With PBEsol on r2SCAN geometries, we obtain for interstitial O (1.9 Å into the monoclinic HfO2(010) from the electrode's outer plane; nearest its centre are O at 0.0 Å, Pt at 2.0 Å and Hf at 2.1 Å) in a stack of monoclinic HfO2(010) sandwiched between Pt(111) electrodes (remark: atoms' shifts narrowly missed their lab check; one small model of the interface) a defect-induced ΔE_B(O 1s) (initial state, one atom 2.8 Å from the defect center, lower of 2 distinct values there) of -0.21 eV, a defect-induced O 1s XPS binding energy shift in the initial-state approximation for the one atom of the higher-valued of 2 types located 2.8 Å from the center of the defect of -0.13 eV, an initial-state contribution to the defect-induced Pt 4f binding-energy shift of an atom 3.2 Å from the defect's center of -0.14 eV, an initial-state contribution to the defect-induced Hf 4f binding-energy shift of an atom 3.3 Å from the defect's center of -0.02 eV, an initial-state contribution to the defect-induced Pt 4f binding-energy shift of an atom 3.3 Å from the defect's center of -0.07 eV and an initial-state contribution to the defect-induced O 1s binding-energy shift of an atom 3.3 Å from the defect's center of -0.13 eV.